DFT results

Q: What does DFT-r2SCAN give for Zr4C3As in P6_3/mmc, #194 (remark: metallic, and in good metals electrons carry most of the heat)?
A: The bulk over shear modulus is 1.45, the longitudinal sound speed is 7.49 km/s, the transverse sound speed is 4.49 km/s, the mean sound speed is 4.96 km/s, the Debye temperature is 603 K and the minimum lattice thermal conductivity is 1.5 W/(m K).

Q: What does DFT-r2SCAN give for Ti2NiRh2 in Cmc2_1, #36?
A: The volume is 14 Å³/atom.

Task: estimate the r2SCAN+rVV10 result for RbBaMnS4 in P21/m.
Answer: mean spins with what they induce (Mn) 2 μB

Task: estimate the DFT-HSE06 result for RaHfF6 in R-3m, #166.
Answer: calculated band gap 9.2 eV

Q: What does r2SCAN+U give for CaCrF4 in I4/mcm, #140?
A: The magnetisation is 0.60 T.

Q: What does r2SCAN+rVV10 give for Ca2P in I4/mmm, #139?
A: The energy of formation is -1.1 eV/atom.

Task: estimate the DFT-r2SCAN result for Sr6HfO8 in Fm-3m, #225.
Answer: bulk modulus 94 GPa

Task: estimate the DFT-r2SCAN result for Cu2UO2(PO4)2 in C2/m, #12.
Answer: shear modulus 35.4 GPa, Young's modulus 93.6 GPa, Poisson ratio 0.32, density 4.97 g/cm³, hydrostatic bulk modulus 71.8 GPa and universal anisotropy index 2.5

Q: What does DFT-r2SCAN give for Sc2Mg3Co2 in Cmmm, #65?
A: The elastic constant (C44) is 46.3 GPa, the elastic constant (C55) is 54.3 GPa and the elastic constant (C66) is 58.3 GPa.

Q: What does DFT-r2SCAN give for PdAl3 in P2_1/m, #11?
A: The absorption of a small sphere in water (400 to 700 nm) is 10 μm²/μm³ and the absorption of a small sphere in water (700 to 1350 nm) is 3.1 μm²/μm³.

Task: estimate the DFT-r2SCAN result for KAsO3 in P-1, #2.
Answer: nearest neighbours (As–O) 1.63 Å and nearest neighbours (K–O) 2.65 Å

Task: estimate the r2SCAN+rVV10 result for Rb2MgNpS4 in P2/m, #10.
Answer: mean electron mass 7.30 m_e